DFT results

| Compound | Symmetry | Case | Method | Calculated band gap [eV] |
|---|---|---|---|---|
| YScIn2N4 (yttrium scandium indium nitride) | Pmm2, no. 25 | under uniaxial strain of +1.6% in the [100] direction | GW (G0W0@PBE) | 1.84 |